trigonal In$_3$AlGa$_2$P$_6$ (#157), (0001)-plane biaxial strain: +2% by DFT-PBEsol (remark: doubtful) => mean electronic dielectric constant ε$_∞$ 10.49, n$_∞$ (orientational average) 3.240
trigonal BeZnO$_2$ (#156), (0001)-plane biaxial strain: -1.5% by DFT-PBEsol => mean electronic dielectric constant ε$_∞$ 3.957, n$_∞$ (orientational average) 1.989, optical birefringence (extraordinary minus ordinary) 0.070
wurtzite LiBr (P63mc) by DFT (LDA) => mean electronic dielectric constant ε$_∞$ 2.808, n$_∞$ (orientational average) 1.676, optical birefringence (extraordinary minus ordinary) 0.009; vs experiment: LiBr (Fm-3m): electronic permittivity = 3.17; LiBr (rocksalt, Fm-3m): refractive index = 1.78 (single crystal)
β-disodium disulfide (#194), at 6 GPa by PBE+D3(BJ) => mean electronic dielectric constant ε$_∞$ 4.576, n$_∞$ (orientational average) 2.139
tetragonal potassium niobium oxide, (001)-plane biaxial strain: +1.5% by DFT-PBE => mean electronic dielectric constant ε$_∞$ 6.189, n$_∞$ (orientational average) 2.488, optical birefringence (extraordinary minus ordinary) -0.075; vs experiment: unstrained KNbO3 (Amm2): electronic permittivity = 4.69, refractive index = 2.2 (single crystal, at 633 nm); unstrained KNbO3 (orthorhombic, Amm2): size of the birefringence = 0.1789 (single crystal, at 532 nm)
rhombohedral BiScSeTe$_2$ (#160) by PBE+D3(BJ) (remark: doubtful) => mean electronic dielectric constant ε$_∞$ 18.08
cubic CsBr (caesium bromide) (#225), same cell size and shape as CsCl by PBE+D3(BJ) => mean electronic dielectric constant ε$_∞$ 2.778, n$_∞$ (orientational average) 1.667, optical birefringence (extraordinary minus ordinary) 0.000; vs experiment: unstrained CsBr (Pm-3m): electronic permittivity = 2.83 (low temperature), refractive index = 1.66 (mid-IR optics)
trigonal Zn$_3$SSe$_2$ (#156) by DFT-PBE (remark: doubtful) => mean electronic dielectric constant ε$_∞$ 6.887, n$_∞$ (orientational average) 2.624